crystal & space group & case & theory & remark & pairwise interaction energy ΔE$_{int}$ (positive = repulsive) [eV] \\
\hline
Pt$_{14}$BiSi$_{20}$ & P1, No. 1 & distant pair & r2SCAN & doubtful: the cells may differ in a second way, such as a distortion that only some of them made, so their differences needn't come from the stated change & -0.210 \\
Mn$_{7}$FeAl$_{8}$ & Fd$\bar{3}$m, No. 227 & distant pair & PET-OMat-S (machine-learned potential) & - & 0.068 \\